Simulation summary

Q: What does PBEsol+DMFT at 600 K with no U on the anions, paramagnetic, at long wavelengths give for spinel cobalt ferrite?
A: The long-wave refractive index by DMFT is 1.899.
Measurements on CoFe2O4 (Fd-3m) find a refractive index of 2.48 (at 589 nm).

Task: estimate the r²SCAN+DMFT at 600 K with no U on the anions, paramagnetic, at long wavelengths result for triclinic NiV2Te2O10 (P-1).
Answer: long-wave refractive index by DMFT 2.52

Task: estimate the r²SCAN+DMFT at 600 K with no U on the anions, paramagnetic, at long wavelengths result for monoclinic ZnNiSi2O6 (C2/c).
Answer: long-wave refractive index by DMFT 1.735